According to HSE06+SOC, electrons in CrB-type NbB [Cmcm] has a highest power factor over relaxation time (300 K) of 5.6 ×10¹⁰ W/(m K² s), a highest power factor over relaxation time (600 K) of 21 ×10¹⁰ W/(m K² s) and a highest power factor over relaxation time (900 K) of 40 ×10¹⁰ W/(m K² s).
According to r²SCAN+rVV10, ordered BaSe0.2S0.8 [No. 71] has a mean on site force constant (Ba) of 72 N/m, a mean on site force constant (Se) of 68 N/m and a mean on site force constant (S) of 59 N/m.
At the r²SCAN+SOC level, Mg8N6Zn [No. 193] shows a undoped Seebeck coefficient with scattering by density of states (900 K) of -805 μV/K.
At the r²SCAN level, MnPd2 [No. 62] (at T = 600 K) shows a frequency below which heat is carried in 100 nm grains (50%) of 75 cm-1 and a frequency below which heat is carried in 100 nm grains (90%) of 148 cm-1.
According to r²SCAN+SOC, conduction electrons in O8PbRb2Se2 [No. 166] has a Seebeck coefficient at 300 K (doping 1e+18 per cm³) of -502 μV/K, a Seebeck coefficient at 300 K (doping 1e+19 per cm³) of -306 μV/K, a Seebeck coefficient at 300 K (doping 1e+20 per cm³) of -132 μV/K and a Seebeck coefficient at 300 K (doping 1e+21 per cm³) of -39 μV/K.
According to r²SCAN, ScSi4B18C [C2/m] (at 600 K) has a lattice thermal conductivity within one 100 nm grain (a) of 5.2 W/(m K), a lattice thermal conductivity within one 100 nm grain (b) of 4.1 W/(m K) and a lattice thermal conductivity within one 100 nm grain (c) of 5.1 W/(m K).
According to r²SCAN+U, AlGaNiO4 [No. 74] (at T = 600 K) has a median free path (heat carriers) of 61 nm, a median speed (heat carriers) of 4.4 km/s and a median lifetime (heat carriers) of 13 ps.
According to r²SCAN+rVV10, Ag3SbSe4 [No. 121] (remark: has imaginary modes; may be too low, without LO-TO splitting) has a highest phonon frequency of 237 cm-1.